Simulation summary

Q: What does r2SCAN give for HfZrPt12In2 (I4/mmm) (+4.5% biaxial strain in the (110) plane, other dimensions held)?
A: The nearest-neighbor distance averaged over all atoms is 2.861 Å, the shortest bond length from In to its first coordination sphere is 2.909 Å and the d_max from In to its first coordination shell is 3.021 Å.

Task: estimate the r2SCAN result for monoclinic CGeSi4Sn2 (Pm, No. 6) (+2.25% shear strain between [001] and [010]).
Answer: nearest-neighbor distance averaged over all atoms 2.203 Å, shortest bond length from Sn to its first coordination sphere 2.328 Å and d_max from Sn to its first coordination shell 2.733 Å

Q: What does HSE06 give for tetragonal Br5ClHfK2 (I4mm, No. 107) (on the lattice of Rb2HfClBr5)?
A: The nearest-neighbor distance averaged over all atoms is 2.833 Å and the average distance from the K site to its 12 nearest neighbors is 3.824 Å.

Task: estimate the PBEsol result for orthorhombic MnAs (manganese arsenide) (Pnma, No. 62) (on the lattice of MnP).
Answer: nearest-neighbor distance averaged over all atoms 2.239 Å and average distance from the As site to its 8 nearest neighbors 2.380 Å

Task: estimate the r2SCAN result for orthorhombic ordered Cd0.25Hg0.75S0.25Te0.75 (Amm2, No. 38) (on the lattice of MgHg3STe3).
Answer: nearest-neighbor distance averaged over all atoms 2.696 Å and average distance from the Cd site to its 4 nearest neighbors 2.781 Å

Q: What does r2SCAN give for tetragonal Rh5SbSc (P4/mmm, No. 123) (on the lattice of ScPd5Sb)?
A: The nearest-neighbor distance averaged over all atoms is 2.708 Å and the avg. 1NN shell distance (Rh site) is 2.795 Å.

Q: What does r²SCAN+rVV10 give for monoclinic PtSe3TeZr (Pm, No. 6) (+1.5% uniaxial strain along [001], other dimensions held)?
A: The nearest-neighbor distance averaged over all atoms is 2.589 Å, the shortest bond length from Pt to its first coordination sphere is 2.532 Å and the d_max from Pt to its first coordination shell is 2.707 Å.

Task: estimate the PBEsol result for bismuth-IV (+4.5% uniaxial strain along [001], other dimensions held).
Answer: nearest-neighbor distance averaged over all atoms 3.322 Å, shortest bond length from Bi to its first coordination sphere 3.267 Å and d_max from Bi to its first coordination shell 3.741 Å

Task: estimate the PBEsol result for Cd3Sn2S3Te2 (Cm) (on the lattice of Pb3Sn2S3Te2).
Answer: nearest-neighbor distance averaged over all atoms 2.733 Å and average distance from the Cd site to its 6 nearest neighbors 2.996 Å

Q: What does r2SCAN give for a sheet of TaS2?
A: The nearest-neighbor distance averaged over all atoms is 2.471 Å, the thickness between the outermost atoms is 3.023 Å, the unit-cell edge length a is 3.386 Å and the average distance from the Ta site to its 6 nearest neighbors is 2.471 Å.

Q: What does PBEsol give for tetragonal Ir3Ni4W (I4/mmm, No. 139) (on the lattice of WCo3Ni4)?
A: The nearest-neighbor distance averaged over all atoms is 2.466 Å and the average distance from the Ir site to its 12 nearest neighbors is 2.492 Å.

Q: What does rev-vdW-DF2 give for monoclinic BiBr3 (bismuth bromide) (P2_1/c, No. 14) (+1% uniaxial strain along [010], other dimensions held)?
A: The nearest-neighbor distance averaged over all atoms is 2.894 Å, the shortest bond length from Bi to its first coordination sphere is 2.892 Å and the d_max from Bi to its first coordination shell is 2.900 Å.

Q: What does r2SCAN give for hexagonal InO3V (P6_3/mmc, No. 194) (on the lattice of VGaO3)?
A: The nearest-neighbor distance averaged over all atoms is 1.949 Å and the average distance from the In site to its 5 nearest neighbors is 1.945 Å.

Q: What does r2SCAN give for tetragonal InLa2O2 (I4/mmm, No. 139) (on the lattice of La2BiO2)?
A: The nearest-neighbor distance averaged over all atoms is 2.635 Å and the average distance from the In site to its 20 nearest neighbors is 3.942 Å.

Q: What does PBEsol give for hexagonal In2La (P6/mmm, No. 191) (on the lattice of GdIn2)?
A: The nearest-neighbor distance averaged over all atoms is 3.022 Å and the average distance from the La site to its 14 nearest neighbors is 3.371 Å.

Task: estimate the rVV10 result for monoclinic SnS (tin monosulfide) (P2_1/m, No. 11) (on the lattice of SnSe).
Answer: nearest-neighbor distance averaged over all atoms 2.662 Å and average distance from the S site to its 3 nearest neighbors 2.756 Å

Task: estimate the r2SCAN result for monoclinic Ag3Al5IrRu (Cm, No. 8) (on the lattice of RuIrCu3Al5).
Answer: nearest-neighbor distance averaged over all atoms 2.462 Å and avg. 1NN shell distance (Ag site) 2.615 Å

Q: What does r2SCAN give for tetragonal AuCuSb2Sr4 (P4/mmm, No. 123) (on the lattice of Sr4CuAuBi2)?
A: The nearest-neighbor distance averaged over all atoms is 3.443 Å and the average distance from the Sb site to its 8 nearest neighbors is 3.445 Å.

Task: estimate the r2SCAN result for monoclinic ordered Sn0.6Ge0.4 (Cm, No. 8) (+1.2% shear strain between [100] and [010]).
Answer: nearest-neighbor distance averaged over all atoms 2.802 Å, shortest bond length from Sn to its first coordination sphere 2.806 Å and d_max from Sn to its first coordination shell 3.582 Å

Task: estimate the HSE06 result for trigonal AlLa3O9Y2 (P3m1, No. 156) (on the lattice of La3Y2ScO9).
Answer: nearest-neighbor distance averaged over all atoms 2.258 Å and average distance from the Al site to its 4 nearest neighbors 2.086 Å

Q: What does PBEsol give for a 2D form of ZnIn2Se4 (zinc indium selenide) (on the lattice of ZnIn2S4)?
A: The nearest-neighbor distance averaged over all atoms is 2.520 Å, the thickness between the outermost atoms is 10.39 Å and the avg. 1NN shell distance (Se site) is 2.544 Å.

Q: What does r2SCAN give for Ba2P2O5 (P4/mmm) (on the lattice of Ba2V2O5)?
A: The nearest-neighbor distance averaged over all atoms is 2.126 Å and the average distance from the P site to its 5 nearest neighbors is 1.939 Å.

Task: estimate the r²SCAN+D3(BJ) result for orthorhombic SnO (tin monoxide) (Pmn2_1, No. 31) (+6.75% shear strain between [100] and [001]).
Answer: nearest-neighbor distance averaged over all atoms 2.123 Å, shortest bond length from O to its first coordination sphere 2.123 Å and d_max from O to its first coordination shell 2.144 Å

Task: estimate the PBEsol result for trigonal LiP2Pd2Sm (P-3m1, No. 164) (+2.4% uniaxial strain along [1-100], other dimensions held).
Answer: nearest-neighbor distance averaged over all atoms 2.549 Å, shortest bond length from Pd to its first coordination sphere 2.426 Å and d_max from Pd to its first coordination shell 2.636 Å